Computed values

Zr2IrZn (No. 11), partner: Ru(0001), face: (0 1 0) / DFT-r2SCAN / work of adhesion at the interface with Ru(0001) calculated with the r2SCAN functional: 3.86 J m⁻²